Calculated properties

| compound | functional | remark | result |
|---|---|---|---|
| Pd4Se(100) (P-42_1c)/SnO2(100) (P4_2/mnm) interface | r2SCAN+rVV10 | this method failed a lab check: work of separation | work per unit area to separate the interface into two free surfaces 1.18 J m-2 |
| Im-3m K(110) on Fm-3m TiN(100) | r2SCAN+rVV10 | - | work per unit area to separate the interface into two free surfaces 0.425 J m-2; minimum distance across the interface d_min 2.96 angstrom; interfacial contact potential -0.426 eV |
| Pm-3m MgAg(110) on P63mc AlN(10-10) | r2SCAN+rVV10 | this method failed a lab check: work of separation | work per unit area to separate the interface into two free surfaces 1.57 J m-2 |
| LaOF(001) (P4/nmm)/YSF(10-10) (P6_3/mmc) interface, coincidence cell 2 | r2SCAN+rVV10 | - | work per unit area to separate the interface into two free surfaces 1.31 J m-2; minimum distance across the interface d_min 2.12 angstrom; interfacial dipole energy -0.536 eV |
| BiVO4(010) (C2/c)/ZrO2(100) (Pca2_1) interface | r2SCAN+rVV10 | - | work per unit area to separate the interface into two free surfaces 2.23 J m-2; minimum distance across the interface d_min 2.26 angstrom; interfacial dipole energy -0.0135 eV |
| PdCoO2(01-15) (R-3m)/CaS(100) (Fm-3m) interface | r2SCAN+rVV10 | this method failed a lab check: work of separation | work per unit area to separate the interface into two free surfaces 1.09 J m-2 |
| Fm-3m Li2S(110) on Cmc21 BaMgF4(010) | r2SCAN+rVV10 | - | work per unit area to separate the interface into two free surfaces 0.932 J m-2; minimum distance across the interface d_min 1.91 angstrom; interfacial dipole energy 1.27 eV |
| PbTe(111) (Fm-3m)/La2O2S(0001) (P-3m1) interface | r2SCAN+rVV10 | - | work per unit area to separate the interface into two free surfaces 0.327 J m-2; minimum distance across the interface d_min 2.53 angstrom; interfacial dipole energy 0.545 eV |